Calculated properties

otherwise H-covered 4H-SiC(000-1) with bilayer steps, reaction C3H8(g) → CH(CH3)2* + H* (dissociative adsorption) at two neighbouring atoms of a step's edge (bare Si and bare Si), 2.62 nm² cell / r2SCAN+rVV10 (remark: a structure isn't fully relaxed; its electronic state is in doubt) / ΔE_ZPE of the TS with respect to the separated reactants -0.17 eV / ZPE correction to the adsorption energy of the unreacted adsorbed state 0.00 eV / difference in zero-point energy between the product and the separated reactants (product minus reactants) -0.06 eV
decomposition of SiBrCl3* into SiCl3* and Br* over Si/Ti-terminated TiSi2(131) in the C54 phase (lattice constants ordered a < b < c) / RPBE//rev-vdW-DF2 (remark: no saddle was found on the path; the top lies below the separated reactants or products) / E_max(proposed path) − E(gas-phase reactant) 0.12 eV
amorphous indium gallium zinc oxide with an atomic ratio of In:Ga:Zn = 2:3:1, O atom (bonded to 2 In and 1 Ga; 3.80 Å from the defect) at an O vacancy holding one H (charge +1; as H on metal; the missing O was bonded to 2 In, 1 Ga and 1 Zn; nearest metals Ga at 1.8 Å, In at 2.1 Å, Zn at 2.5 Å, In at 2.5 Å and In at 3.6 Å) / DFT-r2SCAN (remark: such values missed their lab check; a learned potential made the glass) / oxygen-17 quadrupolar coupling C_Q 5.20 MHz / electric field gradient asymmetry parameter 0.28
Y in place of Hf paired with a vacancy of O at the 180° domain wall on (100) in polar orthorhombic (Pca21) Hf0.5Zr0.5O2, with the tetragonal pattern kept and the polar layers in register, cations ordered in planes that alternate along c, charge +1, defect at (0, 0, 0) and (0.25, -0.25, 0.25) of the non-polar parent's cell, 3-fold O site, one defect per 51 Å² of wall / HSE06 on r2SCAN+rVV10 geometries (remark: not checked against measurements; the defect changes its form as the wall passes; a layer can be half reversed, so the wall's places are only nominal; the wall slides freely from some places; the fixed cell favours places midway through a step; the wall is held partway through a step, so it depends on the defects' spacing; uncorrected for its images' field, which can attract the wall) / defect–domain-wall binding energy (positive = attractive) 0.520 eV
NiAl in Pm-3m, Pt_Al at the (112) APB, displacement vector 1/2[11-1] / PBEsol on r2SCAN geometries (remark: not checked against measurements; may be too low, as whole planes slid) / segregation energy at the site closest to the fault plane (negative = bound) -0.708 eV
slab model of the orthorhombic Pca21 ZrO2 (111) surface (free-standing, 5 cation layers), c as the polar axis, uptake of 4 H2O per surface in a 46 Å² cell / one-shot HSE06 on r2SCAN+rVV10 orbitals and geometries (remark: not checked against measurements; some molecules are loosely bound and turn easily; sensitive to the arrangement of H; the k-mesh can miss a band edge) / ionization energy (IE) of the surface toward which the polarization points 5.38 eV / ionization energy of the negative polar surface 8.46 eV / EA of the positively polarized surface 0.83 eV / electron affinity (negative polarization face) 3.90 eV / theoretical band-gap energy (counting any surface states) 4.6 eV
gaseous HCN, p = 10 Pa, p(N2) = 100 Pa / unimolecular rate theory on ωB97M-V//PBE0-D3(BJ) (remark: this method missed its lab check on main-group rates; unsure, as CCSD(T) disagrees) / upper-limit log10 k_tot (k_tot in s⁻¹), single-step unimolecular dissociation, all channels, 100 °C -66.4 / upper-limit log10 k_tot (k_tot in s⁻¹), single-step unimolecular dissociation, all channels, 200 °C -50.3 / upper-limit log10 k_tot (k_tot in s⁻¹), single-step unimolecular dissociation, all channels, 300 °C -39.7 / upper-limit log10 k_tot (k_tot in s⁻¹), single-step unimolecular dissociation, all channels, 400 °C -32.4
Mo, J ∥ [1-11] on (110), single crystal, Fuchs-Sondheimer-type diffuse surfaces with p = 0 / r2SCAN + a Boltzmann size-effect model (remark: not checked against measurements) / 295 K resistivity of a square nanowire, 5 nm × 5 nm cross-section 13.7 micro-ohm cm / 295 K resistivity of a square nanowire, 10 nm × 10 nm cross-section 10.0 micro-ohm cm / 295 K resistivity of a square nanowire, 20 nm × 20 nm cross-section 7.80 micro-ohm cm
adsorbed Si2H6 on the Ni/Si-terminated (111) surface of NiSi at a cyclopentadienyl precoverage of 1.9 nm⁻², in-plane cell area 1.54 nm² / rev-vdW-DF2 (remark: this method missed its lab check on clean surfaces; an adsorbed state may be short-lived; the clean surface's cell may differ in width; it binds differently on the clean surface) / change in adsorption energy relative to the clean surface (positive = weaker binding) -0.02 eV
amorphous indium gallium zinc oxide with an atomic ratio of In:Ga:Zn = 1:3:2, O atom (bonded to 1 In, 1 Ga and 1 Zn; 3.66 Å from the defect) at an O vacancy holding one H (charge -1; as H on metal; the missing O was bonded to 1 In and 2 Ga; nearest metals Ga at 1.8 Å, Ga at 2.0 Å, Ga at 2.8 Å, In at 3.0 Å and Zn at 3.3 Å) / DFT-r2SCAN (remark: such values missed their lab check; a learned potential made the glass; metals trap two of the electrons, and in HSE06 such forms are almost never as stable as charge +1; includes a lasting rearrangement of the glass) / oxygen-17 quadrupolar coupling C_Q 5.00 MHz / electric field gradient asymmetry parameter 0.39
the reaction Co(PF3)2* → Co(PF3)* + PF3* on Co(0001) / optB88-vdW//rev-vdW-DF2 (remark: the same calculation in rev-vdW-DF2 missed its lab check; a bond is so stretched that an adsorbate may be little more than its pieces; a ligand is bound by another atom than usual; the saddle is mainly another motion than the bond's breaking; further bonds break past the saddle) / transition-state energy relative to the adsorbed reactant 0.22 eV
gaseous Ga(NH2)2, name: diamidogallium / binary-encounter-Bethe (BEB) theory on Hartree-Fock orbitals with an ωB97M-V threshold (remark: not checked against measurements) / peak total electron-impact ionisation cross-section 8.17 Å² / electron energy at the ionization cross section maximum 77 eV
CoSi2(113) surface, structure: fluorite (C1), reconstruction: none, vicinal to: (111), terrace termination: full Si-Co-Si layer, edge termination: third lowest in PBEsol energy at mid-range μ, least coordinated atom: Co (CN 4), Si deficiency relative to bulk and terraces: 1 per period / r2SCAN+rVV10 on rescaled PBEsol geometries (remark: not checked against measurements) / surface energy σ (chemical potentials midway between the pure elements' limits) 2.8 J m⁻²
amorphous indium gallium zinc oxide with an atomic ratio of In:Ga:Zn = 10:1:1, In atom (bonded to 6 O; 2.71 Å from the defect) at interstitial H (charge +1; as a hydroxyl; nearest metals In at 2.5 Å, In at 2.6 Å, In at 2.7 Å, In at 2.9 Å and In at 3.1 Å) / LAK on r2SCAN geometries (remark: such values missed their lab check, which had only other elements; a learned potential made the glass; includes a lasting rearrangement of the glass) / ¹¹⁵In quadrupolar coupling constant C_Q -322 MHz
GaAs in F-43m, As vacancy at the As-core 30° Shockley partial, Burgers vector 1/6⟨112⟩, line along ⟨110⟩, glide plane (111), core structure: glide set, with its core atoms paired along the line, one defect per 16.0 Å of line / dielectric-dependent r2SCAN hybrid on r2SCAN geometries (remark: the same calculation in r2SCAN missed its lab check in Si; includes the potential of a charged line, which depends on the cell) / Eb to the dislocation (Eb > 0 attractive), EF at midgap, q_core = -1, q_bulk = +1 1.86 eV
Al-doped polar orthorhombic ZrO2 (Pca2₁) with Al on 6.25% of cation sites and charge-compensating vacancies on 1.56% of O sites, epitaxial constraint: polar phase (111), biaxial strain +2%, orientation of lowest energy for this phase, 1 SQS, Zr30Al2O63 / DFT (LDA) (remark: not checked against measurements; the best-oriented polar phase is strongly distorted) / shortest lattice parameter of the pseudocubic cell 5.030 angstrom / intermediate axis length of the pseudocubic unit cell 5.036 angstrom / length of the longest pseudocubic cell edge 5.236 angstrom